Crystal, Symmetry, Case, Theory, Remark, Result
zinc-blende GeSi, -, "P-for-Ge substitution, ordered host, 1×10²⁰ defects per cm³ in charge state +1, excluding free-carrier scattering", HSE06 (partly with r²SCAN force constants) + T-matrix and Boltzmann transport, "the same calculation in r2SCAN missed its lab check on dopants that give free carriers; the real, disordered material conducts heat much less well", 300 K lattice thermal conductivity with phonon MFPs boundary-limited to 20 nm 8.99 W/(m K); 300 K lattice thermal conductivity with phonon MFPs boundary-limited to 100 nm 21.5 W/(m K); 300 K lattice thermal conductivity with phonon MFPs boundary-limited to 1000 nm 49.5 W/(m K)
β-silicon nitride, -, "pair made of H in an interstitial position and a B-for-Si substitution, spin magnetic moments of 0 and 1 μB in charge states 0 and -1, respectively, metastable in charge state -1", HSE06 hybrid DFT, "it has rearranged away from the named sites; one charge is never the lowest (negative U); one vibration describes it poorly; from an extrapolated curve; such barriers missed their lab check, and real ones can be far lower", "classical e⁻ capture barrier (CCD curve crossing, q_initial = 0) 0.24 eV; Marcus barrier height for electron trapping at the defect with charge 0 0.10 eV"
amorphous SiO2 with 4.1 OH per nm², -, "reaction O-H* + HfCl4 → O-HfCl3* + HCl at a full inhibitor layer of dichlorodimethylsilane (bound by SiMe2Cl2 + H* → SiC2H6Cl* + HCl; 2.8 per nm²), 1.45 nm² cell", r²SCAN+rVV10, one patch of a glass that a learned potential made; the slab has a lower form, d(H–Cl) of the reacting pair at the TS 1.41 angstrom; d(Hf–O) of the reacting pair at the TS 2.09 angstrom; d(O–H) of the reacting pair at the TS 1.45 angstrom; d(Hf–Cl) of the reacting pair at the TS 2.68 angstrom
o-hafnium oxide, Pca2₁, "pair made of an O-site vacancy and a C-for-O substitution, charge -1, spin 1/2, on the O site with 3 Hf at a mean 2.10 Å and the O site with 4 Hf at a mean 2.18 Å, about C1 symmetry, nucleus: Hf with 6 O at 2.09 to 2.29 Å and 1 C at 2.13 Å, 6.33 Å from the atom with the most spin", DD-PBE0 on HSE06 geometries, this charge is never the stable one; the electron may be partly the host's own, atomic spin population (Voronoi partitioning) 0.019 electrons
the gas-phase dissociation AlMe(PH3)⁺ → Al(PH3)⁺ + CH3, -, -, ωB97M-V//ωB97X-D3(BJ), not checked against measurements, dissociation energy at 0 K 1.39 eV
O₂Si≡Si• centre near the SiO₂/Si(110) interface, -, "1.4 Å into the amorphous SiO2 from interface 1, total charge 0, reaction: Si-H + HF → Si-F + H2", HISS + transition-state theory with a kT/h prefactor, one path at one site in one model; not checked against measurements, "common logarithm of the forward rate coefficient in s⁻¹, with zero-point correction, at 125 °C -6.4; common logarithm of the forward rate coefficient in s⁻¹, with zero-point correction, at 400 °C 1.7"
"amorphous mixed oxide of indium, gallium and zinc in the atomic proportions 2:3:1", -, "Zn atom (bonded to 4 O; 3.95 Å from the defect) at an O vacancy holding one H (charge +1; as H on metal; the missing O was bonded to 2 In and 1 Ga; nearest metals Ga at 1.7 Å, In at 2.1 Å, In at 3.3 Å, In at 3.5 Å and Ga at 3.6 Å)", LAK on r²SCAN geometries, such values missed their lab check; a learned potential made the glass, C_Q (e²qQ/h) of ⁶⁷Zn -21.1 MHz
gas-phase dissociative electron attachment e⁻ + InF3(PMe3) → InF3⁻ + PMe3, -, -, B2GP-PLYP-D3(BJ)//ωB97X-D3(BJ), not checked against measurements, reaction threshold energy from thermochemistry at 0 K -0.75 eV
homogeneous gas reaction SiCl₄ + SiH₃ → SiCl₃ + SiH₃Cl (abstraction route), -, -, transition-state theory with Eckart tunneling on PW6B95-D3(BJ)//ωB97X-D3(BJ), -, decadic logarithm of the reaction rate constant in cm³ per molecule per second at 100 °C in the high-pressure limit -19.9; decadic logarithm of the reaction rate constant in cm³ per molecule per second at 200 °C in the high-pressure limit -18.2; decadic logarithm of the reaction rate constant in cm³ per molecule per second at 300 °C in the high-pressure limit -17.1; decadic logarithm of the reaction rate constant in cm³ per molecule per second at 400 °C in the high-pressure limit -16.3
SiH₂OC(CF₃)(CHC(CF₃)(O))(ads) → SiHOC(CF₃)(CHC(CF₃)(O))(ads) + H(ads) on Ir(111), -, -, rev-vdW-DF2, not checked against measurements; a pose with a barely broken bond is lower, "reaction energy relative to isolated adsorbed species, without coadsorbate interactions -1.02 eV"
amorphous Ga-Zn mixed oxide with a molar Ga-to-Zn ratio of 1:5, -, "Zn atom (neighbours O at 1.94, 1.95, 2.00 and 2.08 Å; nearest metal Ga at 2.84 Å; 4.69 Å from the defect) at an O vacancy (charge +1; the missing O was bonded to 1 Ga and 3 Zn; nearest metals Ga at 1.7 Å, Zn at 1.9 Å, Zn at 2.5 Å, Zn at 2.7 Å and Ga at 3.2 Å)", r2SCAN meta-GGA, not checked against measurements; a learned potential made the glass; the isotropic part lacks core polarization; this form is never the stable one in HSE06, ⁶⁷Zn isotropic hf coupling 7.1 MHz; ⁶⁷Zn hyperfine principal value (smallest in magnitude) 6.2 MHz; intermediate-magnitude principal value of the ⁶⁷Zn hyperfine tensor 6.6 MHz; principal ⁶⁷Zn hyperfine coupling constant of largest magnitude 8.4 MHz
rock-salt-structured MgO with Mg-site Be substitution (2 in 16 f.u.), -, "coherent (111) epilayer on NbN, single SQS cell with P1 symmetry", DFT (PBEsol), not checked against measurements, "lowest non-acoustic phonon frequency at the gamma point (32-atom cell, LO-TO splitting omitted) 154 cm-1; maximum optical phonon frequency at Γ (32-atom cell, LO–TO splitting neglected) 876 cm-1"
OH-terminated amorphous InGaZnO₄ (6.9 OH nm⁻²), -, "tetrakis(dimethylamido)hafnium adsorbed on a full inhibitor layer of butanethiol (bound by BuSH + OH* → C4H9S* + H2O; 5.2 per nm²), less one molecule per cell,, surface cell area 1.16 nm²", r²SCAN+rVV10, not checked against measurements; one patch of a glass that a learned potential made; the slab has a lower form, E_ads of the molecule (negative = bound) -0.66 eV
gaseous Ru(iPrCp), -, name: (isopropylcyclopentadienyl)ruthenium, ωB97M-V//ωB97X-D3(BJ), not checked against measurements; a ground state's spin is unsure, EA_ad 0.40 eV; vertical detachment energy (VDE) of the anion 0.36 eV
pseudomorphic tungsten on tantalum (110), -, -, DFT (PBEsol), the same calculation in r2SCAN+rVV10 missed its lab check on wetting, "formation energy per atom of monolayer 1 relative to the unstrained bulk metal (negative = wetting) 0.37 eV; energy per atom to add ML 2, referenced to strain-free bulk metal 0.07 eV; energy per atom to add ML 3, referenced to strain-free bulk metal 0.08 eV; excess surface energy of the monolayer-covered substrate over the bare substrate, bulk-metal reference 0.78 J/m^2; binding energy per atom of the first monolayer relative to free atoms (positive = bound) 8.77 eV; subsurface burial energy of the first monolayer, per atom (negative if burial is favored) -0.40 eV"
"aqueous conversion of [CuF(OH)(H2O)3] (square pyramidal, doublet) to [CuF(OH)(H2O)2] (square planar, doublet)", -, water in the balanced reaction taken as liquid, PBE0-D3(BJ)/SMD//B3LYP-D4 with no outer waters, not checked against measurements, ΔG° at 25 °C -3.1 kJ mol⁻¹